First-principles data

When Li replacing Mg complexed with Ga replacing Mg in periclase (magnesia) (ground-state configuration in each charge state) is calculated with HSE06 (remark: the pair may not be bound; not checked against measurements), the transition level above the valence band top at a hydrostatic volume change of -1.5% (0/-2) is 6.247 eV, the transition level above the valence band top at a hydrostatic volume change of +1.5% (0/-2) is 5.961 eV, the transition level above the valence band top at -2% biaxial strain in the (001) plane in the most favourable orientation (0/-2) is 6.322 eV, the transition level above the valence band top at +2% biaxial strain in the (001) plane in the most favourable orientation (0/-2) is 5.824 eV, the transition level above the valence band top at -1% strain under uniaxial stress along [110] in the most favourable orientation (0/-2) is 6.130 eV and the transition level above the valence band top at +1% strain under uniaxial stress along [110] in the most favourable orientation (0/-2) is 5.991 eV.

When the 10 O atoms (those within 4 Å of the defect) at an O vacancy (charge +2; the missing O was bonded to 3 In and 1 Zn; nearest metals In at 2.2 Å, Zn at 2.4 Å, In at 2.4 Å, In at 2.5 Å and Zn at 2.8 Å) in amorphous indium gallium zinc oxide with an atomic ratio of In:Ga:Zn = 2:1:3 is calculated with r²SCAN (remark: not checked against measurements; a learned potential made the glass; without the cell's charged background, about 0.2 eV higher per unit of positive charge), the mean initial-state O 1s binding-energy shift (relative to the same atoms without the defect) is 0.31 eV.

When a free-standing 1.44 nm thick (110) film of RuSi (Pm-3m) (7 atomic layers, 300 K, current along [001]) is calculated with PBEsol on rescaled r²SCAN geometries (remark: not checked against measurements), the ballistic conductance per width is 13.0 G₀/nm, the ballistic conductance per cross-sectional area is 0.700 ×10¹⁵ S/m², the ratio to the bulk's ballistic conductance per area is 1.54 and the ratio to the bulk's conductivity (at the same constant relaxation time) is 1.10.

We ran PBEsol on migration of the Be interstitial in rhombohedral LAO (No. 167) (path: the lowest for long-range travel, charge +2) (remark: not checked against measurements) and found that its migration barrier is 1.00 eV.

We ran r²SCAN on an O atom (bonded to 2 In and 1 Ga; 3.40 Å from the defect) at interstitial H (charge +1; as a hydroxyl; nearest metals In at 2.5 Å, In at 2.6 Å, In at 2.8 Å, Ga at 2.8 Å and In at 3.1 Å) in a-In-Ga-O (cation ratio In:Ga = 2:1) (remark: not checked against measurements; a learned potential made the glass; without the cell's charged background, about 0.2 eV higher per unit of positive charge; with the core hole its sign may differ) and found that its initial-state O 1s binding-energy shift (relative to its element's mean in the defect-free film) is 0.10 eV and its initial-state O 1s binding-energy shift (relative to the same atom without the defect) is 0.18 eV.

We ran HSE06 ΔSCF on r²SCAN+rVV10 geometries on an N atom (in C2H6N; bonded to 2 C, and to Si of the surface) of reacted Sn(NMe2)4 (split into C6H18FN3Sn (with F from the slab, with no bond to the surface) and C2H6N (on Si)) on Si(100)-(2×1), with one F on each dimer atom (coverage 0.85 per nm²) (remark: not checked against measurements; other products may be lower) and found that its core-level N 1s binding-energy shift (relative to N bonded to 2 C and Sn in gaseous Sn(NMe2)4) is 0.63 eV.

We ran ωB97M-V/SMD//B3LYP-D4 on F⁻-induced Si–O bond scission in the SiO2 model cluster Si(OH)3-OSi(OH)2F in water (with 3 extra explicit water molecules and 1 M etchant, via an associative route) (remark: this method missed its lab check) and found that its Gibbs energy of the reactant complex relative to the separated reactants (25 °C) is -5.6 kJ/mol, its Gibbs energy of the first transition state relative to the separated reactants (Si-F forms, 25 °C) is 30.1 kJ/mol, its Gibbs energy of the intermediate relative to the separated reactants (adduct, 25 °C) is 6.0 kJ/mol, its Gibbs energy of the second transition state relative to the separated reactants (Si-O breaks, 25 °C) is 40.7 kJ/mol and its Gibbs energy of the product complex relative to the separated reactants (25 °C) is 21.3 kJ/mol.

When Hf(NEtMe)4 adsorbed on hydroxylated β-Ga2O3(010), with 5.8 terminal OH and 5.8 bridging OH per nm² (molecularly adsorbed at 0.49 per nm²) is calculated with ωB97M-V//r²SCAN+rVV10 (remark: not checked against measurements; at best metastable, as a reacted form is lower in r2SCAN+rVV10), the adsorption energy (negative if bound) is -1.59 eV.